Computed values

Calculations on B4AsSb3 (R3m) with PBEsol yield a ΔH_f of 0.31 eV atom⁻¹.
Calculations on tetragonal Ti4Mn (I4/m, No. 87) with r2SCAN yield an average volume per atom of 15.6 Å^3/atom.
With SevenNet-l3i5 (machine-learned potential), we obtain for Ni2Sn (Fd-3m) a ΔH_f of -0.06 eV atom⁻¹.
Calculations on RhIn (R-3m) with PBEsol yield an average DOS within approximately ±0.4 eV of the Fermi level of 0.504 states/eV per atom, an elastic tensor component C11 of 256.6 GPa, an elastic tensor component C12 of 154.0 GPa, an elastic tensor component C13 of 114.8 GPa, an elastic tensor component C33 of 296.0 GPa and an elastic tensor component C44 of 15.96 GPa.
Calculations on MgZr2O5 (Cmcm) with r2SCAN+rVV10 yield an electron effective mass of 1.58 mₑ.
Calculations on cubic Tl2VF6 (Fm-3m, No. 225) (-0.8% uniaxial strain parallel to [111]) with PBEsol yield a net spin moment of 0.11 μB per atom.
Calculations on cubic AgNi4Sn (F-43m, No. 216) with PBEsol yield an average DOS within approximately ±0.4 eV of the Fermi level of 1.102 states/eV per atom.
Calculations on Ga2AlP2As (P-3m1) (on the lattice of In2AlP2As) with TM yield an average DOS within approximately ±0.2 eV of the Fermi level of 0.469 states/eV per atom.
Calculations on rhombohedral In4GaAsSb4 (R3m, No. 160) (at 3 GPa) with r2SCAN yield an average volume per atom of 30.8 Å^3/atom.
With HSE06+D3(BJ), we obtain for triclinic Sn2S2SeTe (P1, No. 1) a calculated band gap E_g of 0.43 eV.
Calculations on cubic Ba2RhTaO6 (Fm-3m, No. 225) with PBEsol (remark: doubtful) yield a harmonic average of the effective mass of holes over crystal directions of 2.003 mₑ.
With LDA, we obtain for 1T-HfTe2 (P-3m1) (at 0.5 GPa) (remark: without LO-TO splitting) an ω_max(Γ) of 188 cm^-1.